Task: estimate the PBE result for ordered In0.4Al0.6P0.2As0.8 [No. 44].
Answer: hole mass (harmonic mean over directions) 0.186 m_e